Computed values

[HSE06 on r2SCAN geometries] amorphous In-Ga oxide (In:Ga = 2:1), In atom (bonded to 7 O; 3.80 Å from the defect) at an O vacancy holding one H (charge -1; as H on metal; the missing O was bonded to 1 In and 2 Ga; nearest metals Ga at 1.7 Å, Ga at 1.9 Å, In at 1.9 Å, In at 3.2 Å and In at 3.3 Å) (remark: such values missed their lab check, which had only other elements; a learned potential made the glass; it may ionize in a larger cell; metals trap two of the electrons, and in HSE06 such forms are almost never as stable as charge +1): C_Q (e²qQ/h) of ¹¹⁵In = 161 MHz
[HSE06 on r2SCAN geometries] amorphous In-Zn-O with In:Zn = 5:1, In atom (bonded to 6 O; 3.12 Å from the defect) at an O vacancy (charge 0; the missing O was bonded to 1 In and 2 Zn; nearest metals Zn at 1.6 Å, Zn at 1.6 Å, In at 1.8 Å, In at 3.1 Å and In at 3.6 Å) (remark: such values missed their lab check, which had only other elements; a learned potential made the glass): C_Q (e²qQ/h) of ¹¹⁵In = -275 MHz
[r2SCAN] amorphous In-Ga-O with In:Ga = 3:1, In atom (bonded to 5 O; to 6 O without the defect; 3.85 Å from the defect) at an O vacancy (charge +2; the missing O was bonded to 3 In; nearest metals In at 2.2 Å, In at 2.3 Å, In at 2.4 Å, Ga at 3.6 Å and Ga at 3.8 Å) (remark: such values missed their lab check, which had only other elements; a learned potential made the glass; includes a lasting rearrangement of the glass): C_Q (e²qQ/h) of ¹¹⁵In = -371 MHz, quadrupole asymmetry parameter η = 0.42